Compound & Symmetry & Method & Result \\
\hline
AcLa$_{3}$H$_{8}$ & Pm$\bar{3}$m, No. 221 & r2SCAN & average volume of lanthanum atoms by Bader partitioning 24.6 Å3; average volume of actinium atoms by Bader partitioning 27.9 Å3; average volume of hydrogen atoms by Bader partitioning 10.8 Å3 \\
C20H44Li2N4 & P-1 & r2SCAN+rVV10 & average volume of lithium atoms by Bader partitioning 3.6 Å3; average volume of carbon atoms by Bader partitioning 8.1 Å3; average volume of nitrogen atoms by Bader partitioning 13.3 Å3; average volume of hydrogen atoms by Bader partitioning 6.9 Å3 \\
WCaBa$_{2}$N$_{4}$ & Pmmn, No. 59 & r2SCAN & average volume of barium atoms by Bader partitioning 26.2 Å3; average volume of calcium atoms by Bader partitioning 14.3 Å3; average volume of tungsten atoms by Bader partitioning 13.0 Å3; average volume of nitrogen atoms by Bader partitioning 18.9 Å3 \\
K2U3N6 & C2/m & r2SCAN & average volume of potassium atoms by Bader partitioning 21.8 Å3; average volume of uranium atoms by Bader partitioning 17.3 Å3; average volume of nitrogen atoms by Bader partitioning 17.7 Å3 \\
Rh2PdSn & P4/mmm & r2SCAN & average volume of rhodium atoms by Bader partitioning 15.8 Å3; average volume of palladium atoms by Bader partitioning 15.3 Å3; average volume of tin atoms by Bader partitioning 14.5 Å3 \\
RhVAs & P$\bar{6}$2m, No. 189 & r2SCAN & average volume of vanadium atoms by Bader partitioning 10.8 Å3; average volume of rhodium atoms by Bader partitioning 16.6 Å3; average volume of arsenic atoms by Bader partitioning 16.7 Å3 \\
TlInSe$_{2}$O$_{8}$ & C2/m, No. 12 & r2SCAN & average volume of thallium atoms by Bader partitioning 31.0 Å3; average volume of indium atoms by Bader partitioning 11.4 Å3; average volume of selenium atoms by Bader partitioning 8.5 Å3; average volume of oxygen atoms by Bader partitioning 16.6 Å3 \\
Mn$_{3}$LaBa$_{4}$O$_{12}$ & R$\bar{3}$m, No. 166 & r2SCAN+U & average volume of barium atoms by Bader partitioning 23.2 Å3; average volume of lanthanum atoms by Bader partitioning 17.6 Å3; average volume of manganese atoms by Bader partitioning 6.6 Å3; average volume of oxygen atoms by Bader partitioning 13.5 Å3 \\